When orthorhombic Pd2S3 [Pmmn] is calculated with rev-vdW-DF2, the calculated density is 4.82 g/cm³ and the decomposition energy (negative if stable) is 74 meV/atom. We ran r2SCAN+rVV10 on NbNiP2 [P-3m1] and found that its calculated density is 6.35 g/cm³, its E_coh is 5.52 eV atom⁻¹ and its total DOS at the Fermi energy is 0.472 per eV per atom. In the lab, NbNiP2 (orthorhombic, Pnma) shows a density of 6.25 g/cm³ (directly measured density). We ran r2SCAN+U on orthorhombic CrInO4 [Cmcm] and found that its calculated density is 4.86 g/cm³ and its decomposition energy (negative if stable) is 73 meV/atom. We ran DFT-r2SCAN on tetragonal Mn2CaGeN4 [I-42m] and found that its calculated density is 5.01 g/cm³, its decomposition energy (negative if stable) is 72 meV/atom and its E_coh is 4.57 eV atom⁻¹. We ran r2SCAN+rVV10 on orthorhombic SnSb2Se3S [Pmc21] and found that its calculated density is 5.51 g/cm³, its decomposition energy (negative if stable) is 14 meV/atom and its E_coh is 3.23 eV atom⁻¹. When rhombohedral TiCu2NaTe3 [R3m] is calculated with DFT-r2SCAN, the calculated density is 5.80 g/cm³, the decomposition energy (negative if stable) is 124 meV/atom, the E_coh is 3.42 eV atom⁻¹ and the total DOS at the Fermi energy is 0.21 per eV per atom. When BaCaZr2O6 [R3] is calculated with DFT-r2SCAN, the calculated density is 5.36 g/cm³, the decomposition energy (negative if stable) is 42 meV/atom and the E_coh is 6.81 eV atom⁻¹. We ran DFT-r2SCAN on triclinic IrBaO4 [P1] and found that its calculated density is 7.52 g/cm³, its decomposition energy (negative if stable) is 74 meV/atom and its E_coh is 5.00 eV atom⁻¹. When orthorhombic CoHf4C2 [Cmcm] is calculated with DFT-r2SCAN, the calculated density is 12.59 g/cm³, the decomposition energy (negative if stable) is 79 meV/atom, the E_coh is 7.19 eV atom⁻¹ and the total DOS at the Fermi energy is 0.35 per eV per atom. We ran r2SCAN+rVV10 on Sc2SnTe5 [C2/m] and found that its calculated density is 5.55 g/cm³, its decomposition energy (negative if stable) is 49 meV/atom, its E_coh is 3.98 eV atom⁻¹ and its total DOS at the Fermi energy is 0.18 per eV per atom. We ran DFT-r2SCAN on monoclinic Ti2Y2Si3 [P21/c] and found that its calculated density is 4.43 g/cm³, its decomposition energy (negative if stable) is 28 meV/atom, its E_coh is 5.33 eV atom⁻¹ and its total DOS at the Fermi energy is 0.55 per eV per atom. We ran DFT-r2SCAN on orthorhombic Cu2Mn [Pbcm] and found that its calculated density is 8.11 g/cm³, its decomposition energy (negative if stable) is 29 meV/atom, its E_coh is 3.70 eV atom⁻¹ and its total DOS at the Fermi energy is 0.30 per eV per atom.